Calculations on Ruddlesden-Popper Sr₄Ru₃O₁₀ in No. 139 with r²SCAN yield a d_NN(Ru–O) of 1.96 Å and a d_NN(Sr–O) of 2.44 Å.
Calculations on Fr4PdSi2O7 in P-1 with r²SCAN yield a d_NN(Si–O) of 1.59 Å, a d_NN(Pd–O) of 2.05 Å and a d_NN(Fr–O) of 3.05 Å.